Simulation summary

SrZnPF (space group P4/nmm) was studied in DFT (r2SCAN), where its electron mass (in the ab plane) equals 0.19 m_e and its electron mass (along c) equals 2.2 m_e.
NaCdCrCl6 (space group P-31c, no. 163) was studied in r²SCAN+U+rVV10, where its electron mass (in the ab plane) equals 21 m_e and its electron mass (along c) equals 12 m_e.